Simulation summary

Sn2Cd3Pt3 (space group Pmm2), +2% biaxial strain parallel to (001) by DFT-PBE -> longest distance from Pt to its first shell of neighbours 3.100 Å
ordered PtGe0.25Si0.75 (space group Pm), +0.5% biaxial strain parallel to (001) by DFT-PBE -> longest distance from Pt to its first shell of neighbours 3.050 Å, strain normal to the (001) plane -0.483 %
PtIr7 (space group Cmmm), -1.2% biaxial strain parallel to (010) by DFT-r2SCAN -> longest distance from Pt to its first shell of neighbours 2.737 Å, strain normal to the (010) plane 1.050 %
MnFePtNi9 (space group Amm2), +1.2% biaxial strain in the (001) plane by DFT-PBEsol -> longest distance from Pt to its first shell of neighbours 2.557 Å, strain normal to the (001) plane -0.839 %